Simulation summary

Calculations on a Ga atom (bonded to 4 O; 2.97 Å from the defect) at an O vacancy holding one H (charge -1; as H on metal; the missing O was bonded to 2 In and 2 Zn; nearest metals Zn at 2.1 Å, In at 2.2 Å, In at 2.3 Å, Zn at 2.3 Å and Ga at 3.4 Å) in amorphous InGaZnO4 of low density (5.24 g/cm³) with LAK on r2SCAN geometries (remark: such values missed their lab check; a learned potential made the glass; it may ionize in a larger cell; metals trap two of the electrons, and in HSE06 such forms are almost never as stable as charge +1) yield a nuclear quadrupole coupling constant C_Q of ⁷¹Ga of 15.1 MHz.

With HSE06 on r2SCAN geometries, we obtain for a Ga atom (bonded to 5 O at 1.86 to 2.11 Å) in amorphous multicomponent oxide with In, Ga and Zn cations in a mole ratio of 2:1:1 (defect-free, quenched sample 2) (remark: such values missed their lab check; a learned potential made the glass) a nuclear quadrupole coupling constant C_Q of ⁷¹Ga of -16.0 MHz.

With r2SCAN, we obtain for a Ga atom (bonded to 4 O; 2.32 Å from the defect) at interstitial H (charge -1; as H on metal; nearest metals In at 1.8 Å, Ga at 2.3 Å, Ga at 2.7 Å, Zn at 2.8 Å and Zn at 3.0 Å) in amorphous multicomponent oxide with In, Ga and Zn cations in a mole ratio of 4:2:3 (remark: such values missed their lab check; a learned potential made the glass; usually not the lowest form at this charge) a nuclear quadrupole coupling constant C_Q of ⁷¹Ga of 16.0 MHz and an asymmetry parameter η of the electric field gradient tensor of 0.71.

Calculations on a Ga atom (bonded to 4 O; to 5 O without the defect; 2.26 Å from the defect) at an O vacancy (charge 0; the missing O was bonded to 4 Ga; nearest metals Ga at 1.5 Å, Ga at 1.8 Å, Ga at 2.3 Å, Ga at 2.3 Å and Ga at 3.4 Å) in non-crystalline Ga2O3 with HSE06 on r2SCAN geometries (remark: such values missed their lab check; a learned potential made the glass) yield a nuclear quadrupole coupling constant C_Q of ⁷¹Ga of 19.5 MHz.

Calculations on a Ga atom (neighbours O at 1.82, 1.84, 1.89 and 1.91 Å; nearest metal Ga at 3.24 Å; 2.31 Å from the defect) at interstitial H (charge +1; as a hydroxyl; nearest metals Ga at 2.2 Å, Ga at 2.3 Å, Ga at 2.6 Å, Ga at 2.8 Å and Ga at 3.4 Å) in amorphous Ga-Zn oxide (Ga:Zn = 2:1) with r2SCAN (remark: such values missed their lab check; a learned potential made the glass) yield a nuclear quadrupole coupling constant C_Q of ⁷¹Ga of -19.5 MHz and an asymmetry parameter η of the electric field gradient tensor of 0.54.

With r2SCAN, we obtain for a Ga atom (bonded to 4 O; 2.31 Å from the defect) at interstitial H (charge +1; as a hydroxyl; nearest metals Ga at 2.3 Å, Ga at 2.5 Å, In at 2.7 Å, In at 3.1 Å and In at 3.3 Å) in amorphous In-Ga oxide (In:Ga = 2:1) (remark: such values missed their lab check; a learned potential made the glass; includes a lasting rearrangement of the glass) a nuclear quadrupole coupling constant C_Q of ⁷¹Ga of -19.3 MHz and an asymmetry parameter η of the electric field gradient tensor of 0.58.

With r2SCAN, we obtain for a Ga atom (bonded to 5 O at 1.82 to 2.29 Å) in a-In-Ga-O (cation ratio In:Ga = 1:2) (defect-free, quenched sample 1) (remark: such values missed their lab check; a learned potential made the glass) a nuclear quadrupole coupling constant C_Q of ⁷¹Ga of 14.4 MHz and an asymmetry parameter η of the electric field gradient tensor of 0.48.

With LAK on r2SCAN geometries, we obtain for a Ga atom (bonded to 5 O at 1.85 to 2.09 Å) (the lower in coupling of 2 such) in amorphous multicomponent oxide with In, Ga and Zn cations in a mole ratio of 1:2:1 (defect-free, quenched sample 2) (remark: such values missed their lab check; a learned potential made the glass) a nuclear quadrupole coupling constant C_Q of ⁷¹Ga of -15.4 MHz.

With r2SCAN with semicore states, we obtain for a Ga atom (bonded to 5 O at 1.88 to 2.01 Å) in amorphous In-Ga-Zn oxide (In:Ga:Zn = 3:1:1) (defect-free, quenched sample 3) (remark: such values missed their lab check; a learned potential made the glass) a nuclear quadrupole coupling constant C_Q of ⁷¹Ga of -12.6 MHz.

Calculations on a Ga atom (bonded to 4 O; 2.57 Å from the defect) at interstitial H (charge -1; as H on metal; nearest metals Ga at 1.6 Å, Ga at 2.6 Å, Ga at 3.1 Å, Ga at 3.2 Å and Ga at 3.3 Å) in a-In-Ga-O (cation ratio In:Ga = 1:5) with LAK on r2SCAN geometries (remark: such values missed their lab check; a learned potential made the glass; usually not the lowest form at this charge) yield a nuclear quadrupole coupling constant C_Q of ⁷¹Ga of 8.6 MHz.

With r2SCAN, we obtain for a Ga atom (bonded to 4 O; 3.20 Å from the defect) at an O vacancy (charge 0; the missing O was bonded to 2 In and 2 Zn; nearest metals Zn at 1.7 Å, Zn at 1.8 Å, In at 2.4 Å, In at 2.7 Å and Zn at 2.7 Å) in amorphous multicomponent oxide with In, Ga and Zn cations in a mole ratio of 5:1:3 (remark: such values missed their lab check; a learned potential made the glass) a nuclear quadrupole coupling constant C_Q of ⁷¹Ga of 12.4 MHz and an asymmetry parameter η of the electric field gradient tensor of 0.56.

Calculations on a Ga atom (bonded to 5 O; 3.92 Å from the defect) at an O vacancy holding two H (charge +2; as one H on metal and a hydroxyl; the missing O was bonded to 1 In and 2 Ga; nearest metals Ga at 1.6 Å, Ga at 2.0 Å, In at 2.6 Å, Ga at 3.2 Å and Ga at 3.3 Å) in amorphous multicomponent oxide with In, Ga and Zn cations in a mole ratio of 1:4:1 with LAK on r2SCAN geometries (remark: such values missed their lab check; a learned potential made the glass) yield a nuclear quadrupole coupling constant C_Q of ⁷¹Ga of -9.9 MHz.

With LAK on r2SCAN geometries, we obtain for a Ga atom (bonded to 4 O; 3.60 Å from the defect) at interstitial H (charge +1; as a hydroxyl; nearest metals Ga at 2.3 Å, Zn at 2.4 Å, Ga at 2.7 Å, Zn at 2.9 Å and Ga at 3.6 Å) in amorphous multicomponent oxide with In, Ga and Zn cations in a mole ratio of 1:1:2 (remark: such values missed their lab check; a learned potential made the glass) a nuclear quadrupole coupling constant C_Q of ⁷¹Ga of -16.2 MHz.

With HSE06 on r2SCAN geometries, we obtain for a Ga atom (bonded to 4 O; 2.17 Å from the defect) at interstitial H (charge +1; as a hydroxyl; nearest metals Ga at 2.2 Å, Ga at 2.5 Å, Ga at 2.7 Å, In at 2.8 Å and Ga at 3.3 Å) in amorphous multicomponent oxide with In, Ga and Zn cations in a mole ratio of 2:2:1 (remark: such values missed their lab check; a learned potential made the glass) a nuclear quadrupole coupling constant C_Q of ⁷¹Ga of 13.1 MHz.

Calculations on a Ga atom (bonded to 5 O; 3.80 Å from the defect) at an O vacancy holding two H (charge +2; as one H on metal and a hydroxyl; the missing O was bonded to 2 Ga and 1 Zn; nearest metals Ga at 1.8 Å, Ga at 1.9 Å, Zn at 2.3 Å, Zn at 2.7 Å and Zn at 3.6 Å) in a-Ga-Zn-O (cation ratio Ga:Zn = 1:2) with LAK on r2SCAN geometries (remark: such values missed their lab check; a learned potential made the glass) yield a nuclear quadrupole coupling constant C_Q of ⁷¹Ga of 36.0 MHz.

With HSE06 on r2SCAN geometries, we obtain for a Ga atom (bonded to 4 O; 3.67 Å from the defect) at an O vacancy (charge 0; the missing O was bonded to 2 In and 2 Zn; nearest metals In at 1.6 Å, Zn at 1.8 Å, Zn at 2.1 Å, In at 2.3 Å and Ga at 3.7 Å) in amorphous multicomponent oxide with In, Ga and Zn cations in a mole ratio of 5:1:6 (remark: such values missed their lab check; a learned potential made the glass) a nuclear quadrupole coupling constant C_Q of ⁷¹Ga of 33.3 MHz.